At the r2SCAN level, Cu on the Ru site at the coincidence interface between RuAl(110) and N-terminated TiN(111) (energetically preferred site, 1.64 nm² of interface per solute atom, 13:21 surface cells matched at 11.3°, mismatch strain of 1.7% and -1.2% taken up by TiN) (remark: an idealized interface, with no sites tried inside the TiN) shows a shortest Cu-N distance from the solute of 1.95 Å, a shortest Cu-Al distance from the solute of 2.53 Å, a Bader charge of the Cu solute of -0.48 e and a Voronoi volume of the Cu solute of 12.5 Å³.